{"compound": "the second transition state in the aqueous oxidation of the Si-Ge bond of Si(GeH3)(OH)2-GeH3 (a cluster model of SiGe) by H2O2", "system": "6 further explicit waters, etchant at 1 mol/L, multistep oxidation; at this point: Ge-O forms, Si-Ge breaks, O-O breaks and 2 H transfers", "method": "ωB97M-V/SMD//B3LYP-D4", "Si-Ge Wiberg bond order (bond to the leaving group)": 0.66, "partial charge on the central Si from IAO population analysis [e]": 1.32, "partial charge on the leaving germanium from intrinsic atomic orbital analysis [e]": 0.11}
{"compound": "the first intermediate in the aqueous cleavage of the Si-Ge bond of Si(GeH3)(OH)F-GeH3 (a cluster model of SiGe) by F⁻", "system": "3 further explicit waters, etchant at 1 mol/L, associative path; at this point: adduct", "method": "ωB97M-V/SMD//B3LYP-D4", "Si-Ge Wiberg bond order (bond to the leaving group)": 0.89, "partial charge on the central Si from IAO population analysis [e]": 1.26, "partial charge on the leaving germanium from intrinsic atomic orbital analysis [e]": 0.12}
{"compound": "first transition state for cleavage of the Si–Ge bond in the SiGe cluster model SiH2(GeH3)-GeH3 by OH⁻ in aqueous solution", "system": "1 further explicit water, etchant at 1 mol/L, associative path; at this point: Si-O forms", "method": "ωB97M-V/SMD//B3LYP-D4", "Si-Ge Wiberg bond order (bond to the leaving group)": 0.99, "partial charge on the central Si from IAO population analysis [e]": 0.35, "partial charge on the leaving germanium from intrinsic atomic orbital analysis [e]": 0.22, "Si-O Wiberg bond order (forming bond)": 0.11}